Calculated properties

formula  case  method  remark  BE(Hf 4f7/2) relative to E_vac of the surface prior to adsorption (single-line experimental calibration) [eV]
clean (001)-oriented monoclinic HfO2 surface  surface Hf atom (bonded to 5 O, and to O of the adsorbate; 0.9 Å below the adsorbate-free surface's top heavy atom) beside intact adsorbed hexafluoroacetylacetone (enol), surface coverage 0.95 nm⁻²  PBEsol ΔSCF on r2SCAN+rVV10 geometries  its lab check passed, but had no case like this; the surface is metastable, as it has a lower form; its calibration, in a metal, may not carry over; at best metastable, as a reacted form is lower; a bond of the surface opens; less sure for a transition metal in a compound  21.90